Calculated properties

| crystal | symmetry | theory | crystal density [g/cm³] | formation energy with respect to competing phases [meV/atom] | cohesive energy Ec [eV per atom] | measured |
|---|---|---|---|---|---|---|
| Bi2ZnB2O7 | Pba2 | DFT-r2SCAN | 7.01 | -6 | 5.13 | density = 7.036 g/cm³ (orthorhombic, single crystal) |